First-principles data

LAK on r2SCAN geometries gives an H atom (neighbours Zn at 1.57 Å (which has 2 O), In at 2.09 Å (4 O); nearest O at 2.77 and 2.82 Å) at an O vacancy holding one H (charge -1; as H on metal; the missing O was bonded to 1 In and 2 Zn; nearest metals In at 1.7 Å, Zn at 1.8 Å, Zn at 1.9 Å, Zn at 2.5 Å and Zn at 3.2 Å) in low-density amorphous InGaZnO4 (5.24 g/cm³) (remark: such values missed their lab check, which had only other elements; a learned potential made the glass; metals trap two of the electrons, and in HSE06 such forms are almost never as stable as charge +1) a quadrupolar coupling C_Q(²H) of 0.067 MHz and a η_Q of 0.26.